Calculations on the reaction BCl3(g) → BCl2* + Cl* (dissociative adsorption) at the two atoms of the upper terrace's last dimer (bare Si and bare Si) on otherwise H-terminated Si(001)-(2×1) with rebonded SB steps (periodic surface cell, 4.73 nm²) with r²SCAN+rVV10 (remark: this method missed its lab check on barriers; a bare dimer is flat rather than buckled in some state; a barrierless path may exist) yield an energy barrier measured from the adsorbed state of 0.02 eV, a TS energy vs. separated reactants of -0.30 eV, a reverse activation barrier Ea(rev) of 2.04 eV and an effective energy barrier (largest climb from any state to any later state on the path) of 0.02 eV.
Calculations on the reaction O-Zr(NMe2)2(OH)* + H2O → O-Zr(NMe2)(OH)2* + HNMe2 (co-reactant's ligand exchange; following O-H* + Zr(NMe2)4 → O-Zr(NMe2)3* + HNMe2 and then O-Zr(NMe2)3* + H2O → O-Zr(NMe2)2(OH)* + HNMe2; the grafted Zr is bonded to one O and one OH of the surface) on hydroxylated α-cristobalite SiO2(101) (single silanols, 4.9 OH/nm²) (slab area 1.63 nm² per cell) with r²SCAN+rVV10 (remark: this method missed its lab check on barriers; a barrierless path may exist; a lower path may exist) yield a reaction barrier with respect to the adsorbed initial state of 0.40 eV, an energy of the transition state with respect to the infinitely separated reactants of -0.45 eV, an E(TS) − E(adsorbed products) of 0.89 eV and an effective activation barrier E_eff (maximum height of any state above any preceding state, desorption included) of 0.96 eV.
Calculations on Zr adatom on a freestanding 2H-MoTe2 monolayer with r²SCAN+rVV10 (remark: the same atoms are lower as another defect; such values missed their lab check) yield a trap level Et − Ev (2+/1+) of -0.04 eV, a trap depth Ec − Et (2+/1+) of 1.21 eV, a (+2/+1) charge transition level relative to the vacuum level of -5.11 eV, a trap level Et − Ev (1+/0) of 0.77 eV, a trap depth Ec − Et (1+/0) of 0.40 eV and a (+1/0) charge transition level relative to the vacuum level of -4.30 eV.
With binary-encounter-Bethe (BEB) theory on G0W0 levels//ωB97X-D3(BJ), we obtain for gaseous FeI2(CO)2 (name: dicarbonyldiiodoiron) (remark: not checked against measurements; a ground state's spin is unsure) a total EI cross section (10 eV) of 0.435 Å², a total EI cross section (12 eV) of 2.42 Å², a total EI cross section (15 eV) of 5.36 Å², a total EI cross section (20 eV) of 9.32 Å², a total EI cross section (30 eV) of 15.1 Å² and a total EI cross section (50 eV) of 19.2 Å².
Calculations on Hf(CH3)* dissociation to Hf* + CH3* on the Si-terminated (210) surface of HfSi, axes ordered b < c < a with optB88-vdW//rev-vdW-DF2 (remark: the same calculation in rev-vdW-DF2 missed its lab check) yield a forward barrier Ea,fwd, referenced to the adsorbed reactant of 1.37 eV.
Calculations on magnesium substituting for gallium near the interface of amorphous HfO2 on amorphous InGa3Zn2O8 (distance to interface 2 = 0.5 Å, in a-InGa3Zn2O8, O coordination number 4) with HSE06 (remark: one site in one model; involves a charge at which the stack's own anions bond to each other; this method missed its lab check) yield an effective Hubbard correlation energy U of the defect at charge 0 of -0.83 eV.
Calculations on WZ Al0.67Sc0.33N(0001) between (0001)-oriented ruthenium plates with no voltage across them (8 cation planes thick, ordered alloy with zigzag chains of the rarer cation, hcp Ru strained to fit the film, abrupt single-domain model, with 2/3 N added for each outermost cation at its top interface) with PBEsol on r²SCAN+rVV10 geometries (remark: not checked against measurements; such voltages were far off in lab checks, mostly with the wrong sign) yield a Vbi at D = 0 (top electron barrier minus bottom) of 0.68 V.
With r²SCAN, we obtain for Pt impurity at the Sigma 11 (113) symmetric tilt boundary about [1-10] in fcc Cu (lowest-energy site, one solute atom per 0.85 nm²) a minimum Pt-Cu distance from the solute of 2.58 angstrom, a Bader charge on the Pt solute atom of -0.72 e and a Voronoi cell volume of the Pt solute of 12.7 Å^3.
Calculations on a Ga atom occupying a Cd lattice site (GaCd) in Mg3CdTe4 (#215) (ordered alloy) with DD-RSH-CAM (remark: a charge may not be stable; this method missed its lab check on levels) yield an E_ZPL (hole capture, initial charge 0) of 2.50 eV, a relaxation energy for hole capture in charge state 0 of 0.52 eV, an average phonon energy for hole capture in charge state 0 of 19 meV, a lower limit on the Huang–Rhys factor for hole capture by a center of charge 0 of 27.1, a classical energy barrier for hole capture by multiphonon emission at charge 0 of 1.89 eV and a vertical emission energy for radiative hole capture by the 0 state of 1.98 eV.
Calculations on gaseous TaH2Cp2Br with ωB97X-D3(BJ) yield a μ of 6.52 D.
Calculations on a near-interface Ge dangling bond backed by three Ge, GeO2 on Ge(001) (1.5 Å into the Ge from interface 2, total charge 0, reaction: Ge-H + HF → Ge-F + H2) with r²SCAN (remark: one path at one site in one model; the reactants have a lower arrangement; only H's modes are counted; not checked against measurements) yield a ZPE correction to the forward barrier (H) of -0.107 eV, a zero-point energy contribution to the forward reaction barrier for deuterium of -0.076 eV, a zero-point correction to the reverse barrier with hydrogen of -0.011 eV, a zero-point vibrational energy correction to the reverse activation barrier, deuterium isotope of -0.008 eV, a ΔZPE of reaction for H of -0.096 eV and a reaction ZPE change, products minus reactants, with D of -0.068 eV.
With PBEsol ΔSCF on r²SCAN geometries, we obtain for the N-Sc pair (NO–ScMg) in MgO (charge 0, atom: Mg with 1 N at 2.10 Å and 5 O at 2.12 to 2.13 Å, 2.1 Å from the defect) (remark: such values missed their lab check, which had only other elements; the frozen core may make Mg's shifts 10 to 20% too large) a change in magnesium 2p binding energy from its perfect-crystal value of -0.44 eV.
With DD-PBE0 on HSE06 geometries, we obtain for a Sc atom occupying a Si lattice site neighboring a vanadium atom occupying a Si lattice site in 4H-SiC (4H polytype, charge -1, spin 1/2, on the quasi-cubic site of Si and the quasi-cubic site of Si, about C1 symmetry, nucleus: Si with 4 C at 1.87 to 1.90 Å, 3.05 Å from the atom with the most spin, mean of 2 alike) (remark: the isotropic part lacks core polarization) an A_iso(²⁹Si) of -32.0 MHz and an anisotropic part b of the silicon-29 hyperfine interaction (where A∥ = a + 2b) of -1.58 MHz.
With r²SCAN, we obtain for Zn solute at the Σ9(114)[1-10] STGB in bcc W (A = 0.85 nm² per solute) (remark: this method missed its lab check) an E_seg at the most favorable segregation site, relative to a substitutional site in bulk W (negative if bound) of -0.97 eV.
With RPBE//r²SCAN+rVV10, we obtain for the etch step (*Ge)2(*SiCl)GeCl → (*Ge)2GeCl2 + *Si (Cl moving from its neighbour; once the site has reacted with 1 Cl2) on bare Si0.5Ge0.5(100), with buckled dimers (p(2×2)) (1.22 nm² cell) (remark: r2SCAN+rVV10 missed its lab check on barriers; one random arrangement of the alloy; other bonds change too; the product isn't quite the equation's) a backward barrier of 1.72 eV.
With PBEsol ΔSCF on r²SCAN+rVV10 geometries, we obtain for an N atom (bonded to 3 Si, and to Hf of the surface) of intact adsorbed trisilylamine on bare monoclinic-phase HfO2 (-111) substrate (adsorbate coverage of 0.76 per nm²) (remark: not checked against measurements; at best metastable, as a reacted form is lower) a N 1s core-level shift with respect to N bound to 3 Si atoms in gaseous SiH3(NSi2H6) of -0.66 eV.
With HSE06 on r²SCAN geometries, we obtain for a Ga atom (bonded to 4 O; 3.40 Å from the defect) at an O vacancy with one H 4.6 Å away (charge +1; as H on metal; the missing O was bonded to 1 In and 3 Zn; the metals nearest to the vacant site are Zn at 1.9 Å, Zn at 2.3 Å, In at 2.6 Å, Zn at 2.9 Å and Ga at 3.2 Å) in non-crystalline InGaZnO4 formed by cooling at 270 kelvin per picosecond (remark: such values missed their lab check; a learned potential made the glass; includes a lasting rearrangement of the glass) a ⁷¹Ga quadrupolar coupling constant C_Q of 33.2 MHz.
With harmonic transition-state theory on RPBE//rev-vdW-DF2, we obtain for the reaction Ir(CH2CHCHCH2)(Cp)* → Ir(CH2CHCCH2)(Cp)* + H* on Ir(211) precovered with 7.7 O per nm² (cell cross-section 1.82 nm^2) (remark: the barrier may be too high, as the path starts above the reactants' lowest state; may be too fast, as any rise to the separated fragments isn't counted; the reactant is unbound in this method, so this means little) a log10 of the forward rate constant in s⁻¹ at 200 °C of -0.6, a log10 of the forward rate constant in s⁻¹ at 300 °C of 1.8 and a log10 of the forward rate constant in s⁻¹ at 400 °C of 3.4.
Calculations on the Hf-La pair (HfAl–LaAl) in sapphire (Al2O3) (charge 0, spin 1/2, about C3 symmetry, nucleus: O with 3 Al at 1.80 to 1.94 Å and 1 La at 2.16 Å, 4.05 Å from the atom with the most spin, mean of 3 alike) with HSE06 yield a ¹⁷O isotropic hyperfine coupling constant of -2.91 MHz, a uniaxial hyperfine constant b of the oxygen-17 nucleus (A∥ = a + 2b) of -0.74 MHz, a ¹⁷O CQ of 3.87 MHz, a ηQ of 0.63, an integrated spin magnetization in the atom's Voronoi volume of 0.005 electrons and a site-projected net spin of p character (PAW sphere) of 0.002 electrons.
Calculations on an O atom (bonded to 4 Zn at 1.95 to 2.00 Å) in Ga-Zn-O in the amorphous phase (Ga:Zn at. ratio 1:2) (undefected host, quenched structure no. 6) with LAK on r²SCAN geometries (remark: such values missed their lab check; a learned potential made the glass) yield a ¹⁷O C_Q of -0.79 MHz.
With LDA, we obtain for polar orthorhombic (Pca21) Hf0.25Zr0.75O2 with Si on 6.25% of the cation sites (stress-free, one quasi-random Zr23Hf7Si2O64 cell, uniform polarization reversal with oxygen crossing the cation planes, through Pbcm) (remark: not checked against measurements; a more distorted form of the stress-free polar phase is lower) a barrier height for polarization switching of 170.5 meV per formula unit, a total energy change on polarization reversal with the dopant configuration frozen of 0.1 meV per formula unit and a spontaneous polarisation along c, taken as half the switched charge of 80.1 μC cm⁻².
Calculations on the Mg-Si pair (MgGa–SiGa) in GaAs (charge state 0, Cs symmetry) with PBEsol at r²SCAN's lattice yield a mean Si–As distance over 4 neighbors of the defect Si atom in a 64-site cell with one k-point of 2.394 angstrom and a mean Mg–As distance over 4 neighbors of the defect Mg atom in a 64-site cell with one k-point of 2.538 angstrom.
With r²SCAN+rVV10//rev-vdW-DF2, we obtain for the elementary step HCHO* → CH2* + O* on I-covered Mo(110) with 6.2 preadsorbed I atoms per nm² (cell cross-section 1.12 nm^2) (remark: the same calculation in rev-vdW-DF2 missed its lab check on clean surfaces' barriers) a forward barrier Ea,fwd, referenced to the adsorbed reactant of 0.37 eV, a reverse barrier referenced to the products adsorbed separately of 2.21 eV and a transition-state energy relative to that on the clean surface, both referenced to the gas phase of 0.97 eV.
Calculations on the second intermediate in the aqueous cleavage of the Si-Ge bond of SiF3-Ge(SiH3)3 (a cluster model of SiGe) by water (3 further explicit waters, in pure water, associative path; at this point: with the bond broken and a new group on the center) with B3LYP-D4/C-PCM yield a distance between the central Si and the leaving Ge of 4.360 angstrom, an internuclear separation R(Si–O) of the new bond of 1.586 angstrom and a ∠(new ligand–central atom–leaving group) of 72 deg.